Calculated properties

- Au adatom defect in free-standing monolayer WSi2N4: HSE06 (remark: such sites, shapes and spins missed their lab check) height of the Au atom above the sheet's outer atomic plane (charge 0) 2.60 Å, Bader charge of the Au atom (charge 0) -0.07 e, net spin moment (charge -1) 0.0 μB, distance from the Au atom to its nearest neighbour, Si (charge -1) 2.30 Å, height of the Au atom above the sheet's outer atomic plane (charge -1) 2.83 Å, Bader charge of the Au atom (charge -1) -0.68 e